{"formula": "non-crystalline sp² BN", "case": "reaction B-N + HF → B-F + H-N of one molecule with one B-N bond, lowest found in a search over such bonds", "xc": "r²SCAN+rVV10", "remark": "barely checked against measurements; the glass is a bond-switching model; probably about 0.2 eV too low, to judge by coupled cluster on molecules; the molecule may have easier ways to react", "transition-state energy (relative to the free gas and the empty glass) [eV]": -0.64}
{"formula": "Hf0.5Zr0.5O2 (polar orthorhombic Pca2₁) doped with Zn on 6.25% of the cation sublattice and charge-balanced by vacancies on 3.12% of O sites", "case": "stress-free, one quasi-random Hf15Zr15Zn2O62 cell", "xc": "LDA", "remark": "not checked against measurements", "mean optical permittivity": 5.24}
{"formula": "α-Si3N4", "case": "Pt_Si, on the 6c site with 4 N neighbours at a mean 1.74 Å", "xc": "r²SCAN with HSE06 band edges", "remark": "spin-orbit coupling matters here, and is left out; less sure for a partly filled d or f shell; an unsure finite-size correction; the host's gap may be too narrow", "transition level above valence band (-2/-3) [eV]": 4.27, "transition level below conduction band (-2/-3) [eV]": 1.86, "transition level above valence band (-3/-4) [eV]": 4.61, "transition level below conduction band (-3/-4) [eV]": 1.52}
{"formula": "a-InGaO (In:Ga = 2:1)", "case": "O atom (bonded to 4 In; 3.14 Å from the defect) at an O vacancy (charge 0; the missing O was bonded to 2 In and 1 Ga; nearest metals In at 1.7 Å, In at 1.7 Å, Ga at 2.6 Å, Ga at 3.1 Å and Ga at 3.3 Å)", "xc": "HSE06 on r²SCAN geometries", "remark": "such values missed their lab check; a learned potential made the glass; it may ionize in a larger cell", "quadrupole coupling C_Q of ¹⁷O [MHz]": 2.78}
{"formula": "fragmentation of adsorbed AlH(CH3)I into AlHI and CH3 adspecies on Al-terminated Al3Ti(110)", "xc": "r²SCAN+rVV10//rev-vdW-DF2", "remark": "the same calculation in rev-vdW-DF2 missed its lab check; the top lies below the separated reactants or products", "activation barrier from the adsorbed reactant [eV]": 0.42, "energy of the transition state relative to the gas-phase reactant [eV]": -1.69}
{"formula": "gas-phase dissociation SiMe(OSiH3) → Si(OSiH3) + CH3", "xc": "PBE0-D3(BJ)//ωB97X-D3(BJ)", "remark": "not checked against measurements", "bond dissociation energy at 0 K [eV]": 3.07}
{"formula": "Mn_Ti at the 180° (100) domain wall in tetragonal PbTiO3", "case": "with a and b clamped to SrTiO3, charge 0, defect at (0.5, 0.5, 0.5) of the non-polar parent's cell, one defect per 65 Å² of wall, wall moving held flat", "xc": "r²SCAN+rVV10", "remark": "not checked against measurements", "barrier for the wall to step through the defect (easier direction) [eV]": 0.351, "barrier for the wall to step through the defect (harder direction) [eV]": 0.352, "highest overall climb for the wall to pass the defect (easier direction) [eV]": 0.420, "highest overall climb for the wall to pass the defect (harder direction) [eV]": 0.421, "barrier for the same area of wall without the defect [eV]": 0.317}
{"formula": "4H-SiC", "sg": "P63mc", "case": "Pt_Si, on the hexagonal site of Si, net spin 1 μB at charge +1 and 2 μB at charge 0", "xc": "r²SCAN + one-dimensional multiphonon theory with HSE06 coupling", "remark": "the spin is unsure; from an extrapolated curve; other routes probably dominate; such values missed their lab check badly, and real capture can be far faster", "direct multiphonon capture cross-section at 300 K (electron capture at charge +1) [cm²]": 1.5e-23, "direct multiphonon capture cross-section at 300 K (hole capture at charge 0) [cm²]": 1.8e-17}
{"formula": "α-cristobalite SiO2(101) surface with a single-silanol density of 4.9 nm⁻²", "case": "reaction O-SiMe3* + Sn(NMe2)4 → O-Sn(NMe2)3* + SiMe3(NMe2) (inhibitor's displacement; following O-H* + SiMe3(NMe2) → O-SiMe3* + HNMe2; the grafted Si is bonded to one O of the surface), 1.63 nm² cell", "xc": "ωB97M-V//r²SCAN+rVV10", "remark": "not checked against measurements; includes a rearrangement after desorption", "desorption energy of the gaseous product [eV]": -0.14}
{"formula": "asymmetric 51.7° grain boundary (6 -8 5)/(2 0 -1) (Σ25) in fcc Ir", "xc": "r²SCAN + Landauer transport", "remark": "this method missed its lab check", "specific resistance [fΩ m²]": 0.608, "mean electron reflection probability (incident from the (6 -8 5) grain) [%]": 53.4, "mean electron reflection probability (incident from the (2 0 -1) grain) [%]": 56.0, "Landauer conductance per area [×10¹⁵ S/m²]": 0.9005}
{"formula": "bare CoSi2(111), ending in a Si-Co-Si trilayer", "case": "surface Co atom (bonded to H and 7 Si; 0.6 Å below the adsorbate-free surface's top heavy atom) beside reacted H2S (split into SH (on Co and Si) and H (on Co)), coverage 0.91 per nm²", "xc": "RPBE ΔSCF on r²SCAN+rVV10 geometries", "remark": "its lab check passed, but had no case like this; its calibration, in a metal, may not carry over; other products may be lower", "core-level Co 2p3/2 binding energy (from the Fermi level, calibrated to one measured line) [eV]": 778.59}
{"formula": "bare β-Ga2O3(010)", "case": "surface Ga atom (bonded to 3 O, and to S of the adsorbate; level with the adsorbate-free surface's top heavy atom; one of 2 alike) beside reacted EtSH (split into C2H5S (on Ga) and H (on O)), coverage 0.73 per nm²", "xc": "r²SCAN+rVV10", "remark": "the surface is metastable, as it has a lower form; other products may be lower", "shortest bond length Ga-O [Å]": 1.77, "longest bond length Ga-O [Å]": 1.89, "bond length Ga-S (to the adsorbate) [Å]": 2.38}